formula & symmetry & case & theory & result \\
\hline
tetragonal Sr₂Ta₅Fe₄Co₂Sb₅S₂ & I4̄m2, tetragonal & - & r2SCAN & ρ_calc 9.43 g/cm³; atomization energy per atom 4.97 eV per atom; D(E_F) 0.024 per eV per atom \\
tetragonal BeSiP₂ & P4̄m2, tetragonal & temperature: 300 & r2SCAN & κ_L along the highest-κ direction at room temperature (r2SCAN, BTE) 159.80 W m⁻¹ K⁻¹; average LTC at room temperature excluding isotope scattering, from r2SCAN Boltzmann transport calculations 148.92 W m⁻¹ K⁻¹; proportion of heat-carrying phonon scattering due to four-phonon interactions in an r2SCAN BTE calculation at room temperature 5.8 %; Λ_50 at room temperature (phonon BTE, r2SCAN) 280.3 nm; lattice thermal conductivity κ_a at room temperature from r2SCAN BTE calculations 159.80 W m⁻¹ K⁻¹; b-axis κ_l at room temperature obtained by solving the BTE with the r²SCAN functional 159.80 W m⁻¹ K⁻¹ \\
orthorhombic ScInTe₃ & Cmc2₁, orthorhombic & - & r2SCAN+rVV10 & ρ_calc 5.46 g/cm³; energy relative to the most stable decomposition products 18 meV/atom; atomization energy per atom 3.79 eV per atom \\
rhombohedral SnSiF₆ & R3̄m, rhombohedral & - & HSE06+D3 & ΔH_f -2.93 eV per atom \\
orthorhombic BeGaAlO₄ & Pnma, orthorhombic & temperature: 300, mass of: Ga, mass: 27.0 & Boltzmann equation in r2SCAN, with Ga's mass set to 27 & average lattice thermal conductivity at room temperature (BTE, r2SCAN) with the atomic mass of one element changed 23.05 W m⁻¹ K⁻¹; largest eigenvalue of κ_lat (r2SCAN, phonon BTE, T = 300 K, one element's mass altered) 28.07 W m⁻¹ K⁻¹; lowest directional κ_L at room temperature (r2SCAN, phonon BTE, mass of one element altered) 14.63 W m⁻¹ K⁻¹; lattice thermal conductivity anisotropy κ_max/κ_min at room temperature with one element's mass changed (BTE, r2SCAN) 1.92; direction-averaged κ_L at room temperature without isotope scattering (r2SCAN phonon BTE, modified atomic mass for one element) 23.25 W m⁻¹ K⁻¹; average phonon linewidth-to-frequency ratio at room temperature from the r2SCAN Boltzmann transport equation with the mass of one element modified 0.74 % \\
Nb2SiTe4 & P21/c & - & r2SCAN+rVV10 & ρ_calc 6.58 g/cm³; energy relative to the most stable decomposition products -26 meV/atom; atomization energy per atom 4.62 eV per atom \\
monoclinic La₂RuIrB₂ & P2₁, monoclinic & - & r2SCAN & phonon-limited resistivity at room temperature along the most conductive direction (r2SCAN) 93.10 μΩ·cm; maximum-to-minimum directional resistivity ratio from the r²SCAN functional 2.33; r2SCAN electron-phonon resistivity at 77 K in the Ziman approximation 21.66 μΩ·cm; temperature coefficient of the phonon-limited resistivity at room temperature in r2SCAN 0.373 % per K; τ_Drude (300 K, r2SCAN) 7.6 fs; ħω_p (r²SCAN) 2.35 eV \\
triclinic Sr₂Sn₂V₄WMoO₂₂ & P1, triclinic & - & r2SCAN & K_0 61 GPa \\
tetragonal BaCu₂As₄ & I4/mmm, tetragonal & - & r2SCAN+rVV10 & magnetic moment per atom 0.00 μB/atom \\
monoclinic Nb₂Tc₂C₃ & C2/m, monoclinic & - & PBEsol & ρ_calc 8.48 g/cm³; energy relative to the most stable decomposition products 121 meV/atom; D(E_F) 0.47 per eV per atom \\
orthorhombic YCuSi₂ & Cmcm, orthorhombic & - & r2SCAN+rVV10 & magnetic moment per atom 0.00 μB/atom \\
tetragonal CuGa₂AsS₂ & I4̄m2, tetragonal & - & r2SCAN with the gap of HSE06, with independent particles & largest principal refractive index at 1550 nm 2.92 \\
orthorhombic K₈Ag₄InAl₃As₈ & P222, orthorhombic & - & r2SCAN+rVV10 & ρ_calc 4.23 g/cm³; atomization energy per atom 2.98 eV per atom \\
monoclinic Ti₃SnO₇ & P2₁/m, monoclinic & (011) surface & r2SCAN & ionization potential (IP) 5.91 eV \\
trigonal LuCu₆In₄GaO₁₂ & P3̄1m, trigonal & - & r2SCAN & atomic volume 13.3 Å^3/atom \\
tetragonal CaPdO₂ & P4/mmm, tetragonal & - & r2SCAN+rVV10 & theoretical energy band gap 0.00 eV \\